First-principles data

Q: What does fully quasi-harmonic phonons in HSE06 (with r2SCAN's k-mesh correction) give for Al2SbP in P-4m2?
A: The mean linear thermal expansion at 300 K in the full quasi-harmonic approximation by HSE06 is 4.1 10⁻⁶/K.